{"compound": "Ru(acac)3 adsorbed on Ru(10-15) precovered with 5.9 CO per nm²", "system": "1.69 nm² cell, acac: acetylacetonate", "method": "rev-vdW-DF2", "d_min(Ru_ads-Ru_surf) [angstrom]": 2.56, "nearest surface Ru distance from adsorbate O [angstrom]": 2.04, "nearest surface Ru distance from adsorbate C [angstrom]": 2.16, "nearest surface Ru distance from adsorbate H [angstrom]": 1.84, "r_max(C–C), adsorbate-internal bonds [angstrom]": 1.51, "longest intra-adsorbate Ru-O bond length [angstrom]": 2.16}
{"compound": "bare WC(0001), ending in W", "system": "ordered monolayer of the amine C12H27N (R-NH2 → RNH2*, R = dodecyl), grafting density 4.55 molecules/nm², 1 per simulation cell", "method": "optB88-vdW on rev-vdW-DF2 geometries", "remark": "not checked against measurements", "grafting energy per molecule from the vapour onto the ungrafted surface (favourable when negative) [eV]": -2.46}
{"compound": "cyclo[C(CH3)(Si)CHCHCHCH] adsorbed on Sc/Si-terminated ScSi(010) (axes c < a < b)", "method": "rev-vdW-DF2", "remark": "this method missed its lab check; some starts fell apart, so it may be short-lived", "reaction energy to form it from the gases CH4, SiH4 and H2 [eV]": 5.29}
{"compound": "shorted metal-ferroelectric-metal structure of Pca2_1 Hf0.5Zr0.5O2(001) with Mo(110) as top and bottom electrodes", "system": "8 cation planes thick, ordered alloy, bcc Mo strained to fit the film, single domain, polarization counted from cubic fluorite, with In in place of all the outermost cations and 1/2 O removed for each outermost cation at its top interface, polarized toward the top interface", "method": "RPBE on r²SCAN+rVV10 geometries", "remark": "not checked against measurements; an interface reacted", "normal component of the electric field within the film (negative if directed against the polarisation) [MV/cm]": 3.3}
{"compound": "hafnium mononitride", "space_group": "Fm-3m", "system": "point defect Br_i, lowest-energy site, kick-out configuration with Br on the N site, Br coordinated by 4 N and 6 Hf, host N displaced from lattice sites, Br from HBr releasing H2", "method": "PBEsol on rescaled r²SCAN geometries", "remark": "not checked against measurements; the small cell strains the interstitial, raising its energy", "solution energy E_sol excluding zero-point energy [eV]": 10.53, "solution energy E_sol with r²SCAN ZPE [eV]": 10.55}
{"compound": "α-quartz silicon dioxide", "space_group": "P3_221", "system": "C_Si-Al_Si associate, spin-polarized, total moment 1 μB at charge state 0 and 0 μB at charge state -1", "method": "HSE06", "remark": "such energies were too low in their lab check", "vertical photoluminescence energy for electron capture at charge 0 [eV]": 3.23, "vertical photoionization energy for electron emission from charge state -1 [eV]": 7.20, "vertical emission energy for radiative capture of a hole by the defect in charge state -1 [eV]": 0.62, "vertical valence-band-to-defect transition energy, initial charge 0 [eV]": 4.59}
{"compound": "hydroxylated wurtzite ZnO(10-10) with 3.0 terminal OH, 3.0 bridging OH and 3.0 H2O per nm²", "system": "surface O atom (bonded to H, and to Mo of the adsorbate; donating an H bond to O; 2.3 Å above the adsorbate-free surface's top heavy atom) beside reacted MoO2Cl2 (split into ClHMoO3 (with OH from the slab, with no bond to the surface) and Cl (on Zn)), adsorption density 0.75 nm⁻²", "method": "PBEsol ΔSCF on r²SCAN+rVV10 geometries", "remark": "its lab check passed, but had no case like this; other products may be lower; less sure, as electrons probably drifted into a level that the hole pulls down", "O 1s core-level binding energy (CLBE, from the surface's pre-adsorption vacuum level, aligned to one measured peak) [eV]": 536.65, "O 1s core-level shift with respect to the substrate line [eV]": 1.60}
{"compound": "freestanding ZrO2 membrane with (010) faces and 6 cation layers, derived from the polar oIII polymorph (Pca2_1)", "system": "polar axis along c, 1 H2O adsorbed on each surface per 27 Å² cell", "method": "r²SCAN+rVV10", "remark": "this method missed its lab check; the bare film is only metastable", "average adsorption energy E_ads per H2O molecule, referenced to the clean slab (negative if favourable) [eV]": -1.935}
{"compound": "amorphous gallium-zinc oxide (5:1 Ga:Zn)", "system": "O atom (neighbours Ga at 1.85 Å (which has 4 O), Ga at 1.89 Å (5 O), Ga at 2.06 Å (6 O)), defect-free, melt-quenched sample 6", "method": "r²SCAN ΔSCF", "remark": "not checked against measurements; a learned potential made the glass", "O 1s XPS binding energy shift vs. the mean over O atoms in the defect-free film [eV]": -0.43}
{"compound": "perovskite SrHfO3 with 2 Gd substituting for Sr and 1 Sr vacancy per 8 formula units", "system": "min-energy config. found, stress = 0, SG Pm", "method": "PBEsol", "remark": "not checked against measurements; 4f levels left out", "calculated energy gap [eV]": 4.24}
{"compound": "Ta", "space_group": "Im-3m", "system": "interstitial H at the ⟨100⟩ edge dislocation, Burgers vector ⟨100⟩, line along ⟨011⟩, glide plane (011), one defect per 9.3 Å of line", "method": "RPBE on PBEsol geometries", "remark": "the same calculation in r2SCAN missed its lab check", "dislocation binding energy E_b (E_b > 0 means attraction) [eV]": 0.27}
{"compound": "α-bismuth triselenide", "system": "point defect Mo_i, Δμ_i = 0 for all elements, relative to the elemental phases", "method": "rev-vdW-DF2 with HSE06 band edges", "remark": "a lower state may be missing; not checked against measurements", "E_form (E_F at midgap) [eV]": 0.99, "stable charge state q at midgap E_F [e]": 3}